{"formula": "H1 P1 Sr1", "sg": "P21/m", "xc": "HSEsol", "E_form [eV per atom]": -0.9}